Simulation summary

reaction BC* → B* + C* on Si-terminated tetragonal MoSi2(112)
functional: rev-vdW-DF2
remark: not checked against measurements; the surface itself rearranges; an adsorbed atom has sunk below the surface
energy of reaction with all species adsorbed separately: 0.80 eV

OSG network (SiCOH) of composition Si30C10O55H30 with a third as many CH3 groups as silicon atoms, reaction Si-CH3 + HCl → Si-Cl + CH4 of one molecule with one Si-CH3 bond, one representative site, d(Si–C) = 1.84 Å, attacked Si bound to 3 O + 1 C, leaving C to 3 H + 1 Si, ∠Si–C–X = 107°, 113°, 114°
functional: r²SCAN+rVV10
remark: this method missed its lab check on reaction energies; the glass is a bond-switching model
ΔE_rxn (vs. free molecule + empty glass, by-product removed to the gas phase, negative = favourable): -1.01 eV

Ru(PF2)2* dissociation into Ru(PF2)* and PF2* on Ru(0001)
functional: r²SCAN+rVV10//rev-vdW-DF2
remark: this method puts whole depositions too far uphill
energy of reaction with all species adsorbed separately: 0.16 eV

CH2C(ads) → CHC(ads) + H(ads) on Ir(111) at an O precoverage of 7.8 nm⁻², 1.03 nm² surface supercell
functional: RPBE//rev-vdW-DF2
remark: not checked against measurements
energy of reaction with all species adsorbed separately: 1.37 eV

amorphous Si3N4 with F and NH surface densities of 4.3 and 4.3 nm⁻², respectively, etch step (*N)SiF3 + H(g) → *N• + SiHF3(g) (H• breaking the last Si-N back bond, from the Si side; once the site has reacted with 2 HF), at a site with one Si that starts bonded to F at 1.57, F at 1.58, F at 1.58 and N at 1.67 Å, whose 1.67 Å bond breaks, 1.16 nm² cell
functional: r²SCAN+rVV10
remark: not checked against measurements; its edge-sharing tetrahedra may be unusually reactive; one patch of a glass that a learned potential made; one site of one small amorphous model; the surface is metastable, as it has a lower form
ΣE(isolated products) − ΣE(isolated reactants): 1.09 eV
energy of the adsorbed products relative to the separated reactants: 0.64 eV
desorption energy E_des of the volatile product: 0.45 eV

(CH3)2NNH2* dissociation into N(CH3)2* and NH2* on N-precovered Rh(111) (6.0 N/nm²), 1.01 nm² surface supercell
functional: r²SCAN+rVV10//rev-vdW-DF2
remark: not checked against measurements; the layer has a lower arrangement that the search missed; the slab's lower magnetic state isn't used
energy of reaction with all species adsorbed separately: -0.45 eV

bare W(110) surface, reaction [C6H13S]* + MoCl5 → Cl* + [C6H13S]MoCl4 at a full inhibitor layer of hexanethiol (bound by HexSH → C6H13S* + ½ H2; 6.1 per nm²), less one molecule per cell,, 1.48 nm² surface unit cell
functional: r²SCAN+rVV10
remark: not checked against measurements; the reference layer relaxed to a lower form
ΔEr for non-interacting reactants going to non-interacting products: 1.17 eV

SiH3* → SiH2* + H* on Mo(111)
functional: RPBE//rev-vdW-DF2
remark: not checked against measurements
energy of reaction with all species adsorbed separately: -0.22 eV